First-principles data

Calculations on Zr2Cu in C2/m, monoclinic with r²SCAN yield a unscreened plasma energy of free electrons of 3.01 eV, a least unscreened plasma energy over polarisations of 2.36 eV, a lowest plasmon of 15.87 eV, a plasmonic quality −ε1/ε2 at 633 nm of 0.29, a sunlight absorbed by an opaque piece of 38 % and a daylight through a 10 nm film of 22 %.